Calculated properties

Within G0W0@ωB97X-D3(BJ)//ωB97X-D3(BJ), gaseous MnEt(CO)5 (name: pentacarbonyl(ethyl)manganese) (remark: not checked against measurements) is found to have an ionisation energy of occupied level 13, counted from the highest, degenerate levels grouped of 16.4 eV, an ionisation energy of occupied level 14, counted from the highest, degenerate levels grouped of 17.1 eV, an ionisation energy of occupied level 15, counted from the highest, degenerate levels grouped of 19.1 eV, an ionisation energy of occupied level 16, counted from the highest, degenerate levels grouped of 19.6 eV, an ionisation energy of occupied level 17, counted from the highest, degenerate levels grouped of 20.1 eV and an ionisation energy of occupied level 18, counted from the highest, degenerate levels grouped of 23.7 eV.
Within G0W0@ωB97X-D3(BJ)//ωB97X-D3(BJ), gaseous Zr(OMe)4(NCMe) (name: (acetonitrile)tetramethoxozirconium) (remark: not checked against measurements) is found to have an ionisation energy of occupied level 13, counted from the highest, degenerate levels grouped of 16.9 eV, an ionisation energy of occupied level 14, counted from the highest, degenerate levels grouped of 18.2 eV, an ionisation energy of occupied level 15, counted from the highest, degenerate levels grouped of 21.1 eV, an ionisation energy of occupied level 16, counted from the highest, degenerate levels grouped of 25.8 eV, an ionisation energy of occupied level 17, counted from the highest, degenerate levels grouped of 29.1 eV and an ionisation energy of occupied level 18, counted from the highest, degenerate levels grouped of 29.6 eV.
Within G0W0@ωB97X-D3(BJ)//ωB97X-D3(BJ), gaseous OtBu (name: tert-butoxyl radical) (remark: not checked against measurements) is found to have an ionisation energy of occupied level 13, counted from the highest, degenerate levels grouped of 15.9 eV, an ionisation energy of occupied level 14, counted from the highest, degenerate levels grouped of 16.1 eV, an ionisation energy of occupied level 15, counted from the highest, degenerate levels grouped of 18.4 eV, an ionisation energy of occupied level 16, counted from the highest, degenerate levels grouped of 22.8 eV, an ionisation energy of occupied level 17, counted from the highest, degenerate levels grouped of 24.9 eV and an ionisation energy of occupied level 18, counted from the highest, degenerate levels grouped of 30.2 eV.
gaseous MoCpF (name: (cyclopentadienyl)fluoromolybdenum) was studied in G0W0@ωB97X-D3(BJ)//ωB97X-D3(BJ) (remark: not checked against measurements), where its ionisation energy of occupied level 13, counted from the highest, degenerate levels grouped equals 14.5 eV, its ionisation energy of occupied level 14, counted from the highest, degenerate levels grouped equals 14.8 eV, its ionisation energy of occupied level 15, counted from the highest, degenerate levels grouped equals 18.1 eV, its ionisation energy of occupied level 16, counted from the highest, degenerate levels grouped equals 18.5 eV, its ionisation energy of occupied level 17, counted from the highest, degenerate levels grouped equals 23.1 eV and its ionisation energy of occupied level 18, counted from the highest, degenerate levels grouped equals 27.4 eV.
Within G0W0@ωB97X-D3(BJ)//ωB97X-D3(BJ), gaseous GeF(hmds) (name: (bis(trimethylsilyl)amido)fluorogermanium) is found to have an ionisation energy of occupied level 13, counted from the highest, degenerate levels grouped of 14.2 eV, an ionisation energy of occupied level 14, counted from the highest, degenerate levels grouped of 14.3 eV, an ionisation energy of occupied level 15, counted from the highest, degenerate levels grouped of 14.4 eV, an ionisation energy of occupied level 16, counted from the highest, degenerate levels grouped of 14.6 eV, an ionisation energy of occupied level 17, counted from the highest, degenerate levels grouped of 14.8 eV and an ionisation energy of occupied level 18, counted from the highest, degenerate levels grouped of 15.0 eV.
Within G0W0@ωB97X-D3(BJ)//ωB97X-D3(BJ), gaseous FeOF2 (name: difluorooxoiron) (remark: not checked against measurements) is found to have an ionisation energy of occupied level 13, counted from the highest, degenerate levels grouped of 17.0 eV, an ionisation energy of occupied level 14, counted from the highest, degenerate levels grouped of 17.5 eV, an ionisation energy of occupied level 15, counted from the highest, degenerate levels grouped of 18.0 eV, an ionisation energy of occupied level 16, counted from the highest, degenerate levels grouped of 18.2 eV, an ionisation energy of occupied level 17, counted from the highest, degenerate levels grouped of 29.6 eV and an ionisation energy of occupied level 18, counted from the highest, degenerate levels grouped of 30.6 eV.
gaseous MoCl(OEt) (name: chloro(ethoxo)molybdenum) was studied in G0W0@ωB97X-D3(BJ)//ωB97X-D3(BJ) (remark: not checked against measurements), where its ionisation energy of occupied level 13, counted from the highest, degenerate levels grouped equals 12.6 eV, its ionisation energy of occupied level 14, counted from the highest, degenerate levels grouped equals 13.9 eV, its ionisation energy of occupied level 15, counted from the highest, degenerate levels grouped equals 15.0 eV, its ionisation energy of occupied level 16, counted from the highest, degenerate levels grouped equals 16.0 eV, its ionisation energy of occupied level 17, counted from the highest, degenerate levels grouped equals 16.5 eV and its ionisation energy of occupied level 18, counted from the highest, degenerate levels grouped equals 20.7 eV.
Within G0W0@ωB97X-D3(BJ)//ωB97X-D3(BJ), gaseous Ta(NtBu) (name: (tert-butylimido)tantalum) (remark: not checked against measurements) is found to have an ionisation energy of occupied level 13, counted from the highest, degenerate levels grouped of 22.7 eV and an ionisation energy of occupied level 14, counted from the highest, degenerate levels grouped of 26.6 eV.
gaseous ZrF4(NHMe2) (name: (dimethylamine)tetrafluorozirconium) was studied in G0W0@ωB97X-D3(BJ)//ωB97X-D3(BJ) (remark: not checked against measurements), where its ionisation energy of occupied level 13, counted from the highest, degenerate levels grouped equals 18.2 eV, its ionisation energy of occupied level 14, counted from the highest, degenerate levels grouped equals 22.3 eV, its ionisation energy of occupied level 15, counted from the highest, degenerate levels grouped equals 24.1 eV, its ionisation energy of occupied level 16, counted from the highest, degenerate levels grouped equals 29.8 eV, its ionisation energy of occupied level 17, counted from the highest, degenerate levels grouped equals 34.7 eV and its ionisation energy of occupied level 18, counted from the highest, degenerate levels grouped equals 35.7 eV.
Within G0W0@ωB97X-D3(BJ)//ωB97X-D3(BJ), gaseous Re(OH)4 (name: tetrahydroxorhenium) (remark: not checked against measurements) is found to have an ionisation energy of occupied level 13, counted from the highest, degenerate levels grouped of 17.7 eV, an ionisation energy of occupied level 14, counted from the highest, degenerate levels grouped of 18.6 eV, an ionisation energy of occupied level 15, counted from the highest, degenerate levels grouped of 30.7 eV and an ionisation energy of occupied level 16, counted from the highest, degenerate levels grouped of 31.3 eV.
gaseous CoOI2 (name: diiodooxocobalt) was studied in G0W0@ωB97X-D3(BJ)//ωB97X-D3(BJ) (remark: not checked against measurements; a ground state's spin is unsure), where its ionisation energy of occupied level 13, counted from the highest, degenerate levels grouped equals 11.7 eV, its ionisation energy of occupied level 14, counted from the highest, degenerate levels grouped equals 12.1 eV, its ionisation energy of occupied level 15, counted from the highest, degenerate levels grouped equals 12.2 eV, its ionisation energy of occupied level 16, counted from the highest, degenerate levels grouped equals 12.2 eV, its ionisation energy of occupied level 17, counted from the highest, degenerate levels grouped equals 12.8 eV and its ionisation energy of occupied level 18, counted from the highest, degenerate levels grouped equals 13.0 eV.
Within G0W0@ωB97X-D3(BJ)//ωB97X-D3(BJ), gaseous SnMe2(SiH3) (name: dimethyl(silyl)tin) (remark: not checked against measurements) is found to have an ionisation energy of occupied level 13, counted from the highest, degenerate levels grouped of 22.3 eV.